Simulation summary

Task: estimate the r2SCAN result for the (0001) surface of Bi2Sn2S5 [P-3m1] (remark: on (0001), nearest to Bi and S).
Answer: ΔE‡_diss from H2(g) (r²SCAN) 1.628 eV, H2 dissociated-state energy with the fragments next to each other (r2SCAN meta-GGA) 1.31 eV and energy of the H2 dissociation transition state with the r2SCAN functional 1.63 eV

Task: estimate the r2SCAN result for the (110) surface of Ti4ZnBi2 [I4/mcm] (remark: on (110), next to Ti).
Answer: ΔE‡_diss from H2(g) (r²SCAN) 0 eV and H2 dissociated-state energy with the fragments next to each other (r2SCAN meta-GGA) -0.62 eV

Q: What does r2SCAN give for the (100) surface of Ag2CdSiTe2S2 [C2] (remark: on (100), next to Ag and S)?
A: The ΔE‡_diss from H2(g) (r²SCAN) is 1.597 eV, the H2 dissociated-state energy with the fragments next to each other (r2SCAN meta-GGA) is 1.42 eV and the energy of the H2 dissociation transition state with the r2SCAN functional is 1.60 eV.

Task: estimate the r2SCAN result for the (0001) surface of Mn3CrS6 [R-3] (remark: on (0001), next to S).
Answer: ΔE‡_diss from H2(g) (r²SCAN) 0.656 eV, energy of the H2 dissociation transition state with the r2SCAN functional 0.66 eV and H2 dissociated-state energy with the fragments next to each other (r2SCAN meta-GGA) -1.41 eV

Task: estimate the r2SCAN result for the (0001) surface of BaPb2Bi2 [R-3m] (remark: on (0001), next to Bi and Pb).
Answer: ΔE‡_diss from H2(g) (r²SCAN) 1.813 eV and energy of the H2 dissociation transition state with the r2SCAN functional 1.81 eV

Q: What does r2SCAN give for the (013) surface of Sc3As2 [Pnma] (remark: on (013), with the saddle 0.07 eV below the gas)?
A: The ΔE‡_diss from H2(g) (r²SCAN) is 0 eV.

Task: estimate the r2SCAN result for the (10-2) surface of Mg3Au6Zn [P21/m] (remark: on (10−2), next to Au).
Answer: ΔE‡_diss from H2(g) (r²SCAN) 0.576 eV and energy of the H2 dissociation transition state with the r2SCAN functional 0.58 eV

Q: What does r2SCAN give for the (010) surface of Ti2ZnN [Cmcm] (remark: on (010), nearest to Ti and Zn)?
A: The ΔE‡_diss from H2(g) (r²SCAN) is 0.25 eV.

Task: estimate the r2SCAN result for the (001) surface of Ca2MgZn2 [Immm] (remark: on (001), next to Ca, Mg and Zn).
Answer: ΔE‡_diss from H2(g) (r²SCAN) 0.408 eV, H2 dissociated-state energy with the fragments next to each other (r2SCAN meta-GGA) -0.31 eV and energy of the H2 dissociation transition state with the r2SCAN functional 0.41 eV

Task: estimate the the study of a molecule's splitting in DFT (r2SCAN, on a path from the gas that only a learned potential relaxed) result for the (101) surface of ZrRhGe [Pnma] (remark: on (101)).
Answer: ΔE‡_diss from H2(g) (r²SCAN) 0 eV

Q: What does r2SCAN give for the (0001) surface of Mg2BiN [P63/mmc] (remark: on the Mg side of (0001), nearest to Mg)?
A: The ΔE‡_diss from H2(g) (r²SCAN) is 1.016 eV and the energy of the H2 dissociation transition state with the r2SCAN functional is 1.02 eV.

Task: estimate the r2SCAN result for the (111) surface of LaGeBi [Cmcm] (remark: on (111), next to Ge and La).
Answer: ΔE‡_diss from H2(g) (r²SCAN) 0.57 eV, r2SCAN E_act for H2_ads dissociation 0.68 eV, energy of the H2 dissociation transition state with the r2SCAN functional 0.57 eV and H2 dissociated-state energy with the fragments next to each other (r2SCAN meta-GGA) 0.21 eV

Q: What does r2SCAN give for the (40-1) surface of Ga2Ti7O6 [C2/m] (remark: on (40−1), with the saddle 0.43 eV below the gas)?
A: The ΔE‡_diss from H2(g) (r²SCAN) is 0 eV.

Task: estimate the r2SCAN result for the (130) surface of K2PbTe2 [Cmc21] (remark: on (130), next to K, Pb and Te).
Answer: ΔE‡_diss from H2(g) (r²SCAN) 1.131 eV, H2 dissociated-state energy with the fragments next to each other (r2SCAN meta-GGA) 0.93 eV and energy of the H2 dissociation transition state with the r2SCAN functional 1.13 eV

Q: What does r2SCAN give for the (01-12) surface of SrCu2GeS4 [P3221] (remark: on (01−12), next to Cu and S)?
A: The ΔE‡_diss from H2(g) (r²SCAN) is 0.569 eV, the r2SCAN E_act for H2_ads dissociation is 0.68 eV and the energy of the H2 dissociation transition state with the r2SCAN functional is 0.57 eV.

Q: What does r2SCAN give for the (10-10) surface of NiAs-type TiSb (remark: on (10−10), with the saddle 0.31 eV below the gas)?
A: The ΔE‡_diss from H2(g) (r²SCAN) is 0 eV.